Crystal	System	Method	Imaginary vibrational frequency of F in the fixed host (lowest of three modes) [cm⁻¹]	Median of the three fluorine vibration frequencies in the rigid-lattice approximation [cm^-1]	Highest of the three vibrational frequencies of F (host atoms fixed) [cm^-1]
atomic F on the Mo/Si-terminated tetragonal MoSi2(110) surface	F at its most stable site, 1.9 atoms/nm²	rev-vdW-DF2	11	51	496